DFT results

crystal	symmetry	system	method	remark	result
platinum dialuminide (PtAl2)	Fm-3m	freestanding [110]-oriented nanowire, 1.46 nm in diameter,, 41-atom Al27Pt14 repeat unit, axial transport at 300 K	PBEsol + non-self-consistent spin-orbit coupling on rescaled r²SCAN geometries	not checked against measurements	conductance in the ballistic limit 9.01 G₀; area-specific ballistic conductance G_bal/A 0.416 ×10¹⁵ S/m²; ballistic conductance per unit area normalised by its bulk value 0.485; conductivity normalised by its bulk value at the same constant τ 0.276
Cu3Al	Pmmn	free-standing 0.63 nm diameter [100] nanowire, with the a axis shorter than b, 11 atoms per repeat, as Al3Cu8, 300 K, current along the wire	RPBE on rescaled r²SCAN geometries	not checked against measurements	ballistic conductance for a Fermi level shift of -0.2 eV 4.16 G₀; ballistic conductance for a Fermi level shift of -0.1 eV 4.02 G₀; ballistic conductance for a Fermi level shift of +0.1 eV 4.90 G₀; ballistic conductance for a Fermi level shift of +0.2 eV 4.65 G₀
titanium (Ti)	P63/mmc	freestanding [0001]-oriented nanowire, 1.07 nm in diameter,, temperature 300 K, axial current flow, 24 atoms in the 1D unit cell	r2SCAN	not checked against measurements; magnetic here, unlike the bulk, perhaps spuriously; functionals differ widely on its moments	conductance in the ballistic limit 5.04 G₀; area-specific ballistic conductance G_bal/A 0.436 ×10¹⁵ S/m²; ballistic conductance per unit area normalised by its bulk value 0.635; conductivity normalised by its bulk value at the same constant τ 0.453; max(G_up, G_down)/G_total in the ballistic limit 50 %
niobium disilicide (NbSi2)	P6222	freestanding [0001]-oriented nanowire, 1.01 nm in diameter,, 36-atom Nb12Si24 repeat unit, axial transport at 300 K	RPBE on rescaled r²SCAN geometries	not checked against measurements; partly reconstructed from the ideal cut; functionals differ widely on its moments; its moments gain little, and may vanish with more k-points	ballistic conductance for a Fermi level shift of -0.2 eV 2.69 G₀; ballistic conductance for a Fermi level shift of -0.1 eV 2.48 G₀; ballistic conductance for a Fermi level shift of +0.1 eV 3.82 G₀; ballistic conductance for a Fermi level shift of +0.2 eV 3.20 G₀
tantalum heminitride (Ta2N)	P-3m1	freestanding [10-10]-oriented nanowire, 0.44 nm in diameter,, 6-atom Ta4N2 repeat unit, axial transport at 300 K	r2SCAN	not checked against measurements; magnetic here, unlike the bulk, perhaps spuriously; functionals differ widely on its moments; gapped, so only thermal carriers conduct and the value is very unsure	conductance in the ballistic limit 0.111 G₀; area-specific ballistic conductance G_bal/A 0.0571 ×10¹⁵ S/m²; ballistic conductance per unit area normalised by its bulk value 0.0808; conductivity normalised by its bulk value at the same constant τ 0.0389
Pt2Al3	P-3m1	freestanding [0001]-oriented nanowire, 0.44 nm in diameter,, 5-atom Al3Pt2 repeat unit, axial transport at 300 K	PBEsol on rescaled r²SCAN geometries	not checked against measurements	conductance in the ballistic limit 1.02 G₀; area-specific ballistic conductance G_bal/A 0.518 ×10¹⁵ S/m²; ballistic conductance per unit area normalised by its bulk value 1.57; conductivity normalised by its bulk value at the same constant τ 1.77
PdSi	Pnma	free-standing 0.73 nm diameter [100] nanowire, 16 atoms per repeat, as Pd8Si8, 300 K, current along the wire	r2SCAN	not checked against measurements; partly reconstructed from the ideal cut	conductance in the ballistic limit 3.40 G₀; area-specific ballistic conductance G_bal/A 0.622 ×10¹⁵ S/m²; ballistic conductance per unit area normalised by its bulk value 1.03; conductivity normalised by its bulk value at the same constant τ 0.461